Calculated properties

Q: What does r2SCAN+rVV10 give for monoclinic Na(NH3)I (P21/m)?
A: The total magnetic moment per atom is 0.00 μ_B/atom.